First-principles data

| Crystal | Symmetry | Theory | Remark | Result | experiment |
|---|---|---|---|---|---|
| trigonal AlSiTe3 | P-31m | r²SCAN+rVV10 | - | phonon thermal conductivity κ_ph in the direction where it is highest, from the Boltzmann equation with r2SCAN at 300 K 6.56 W/(m·K) | - |
| monoclinic Li5Ni2(PO4)3 | P21/m | r²SCAN+U | the magnetic order is undecided | magnetization M 0.1 μ_B/atom | - |
| cubic boron arsenide | - | DFT (PBEsol) | - | theoretical density 5.25 g/cm³; signed distance to the hull of all other phases (positive above) 61 meV per atom | density = 5.22 g/cm³ (zincblende, 300 K) |
| tetragonal BiGa2S4 | P4/nnc | r²SCANh, of the electrons alone, at long wavelengths | - | birefringence Δn 0.035; n 2.476 | - |